Calculated properties

Compound & Space group & Functional & Remark & Total energy with respect to the Cc-ordered phase [meV per atom] \\
\hline
YGaAlN$_3$ & Cm & revPBE & doubtful: it includes the strain energy of another functional's geometry & 4.704 \\